DFT results

Cs3TlSn2Cl12 (P-4m2, No. 115) was studied in DFT-LDA, where its calculated band gap equals 2.35 eV.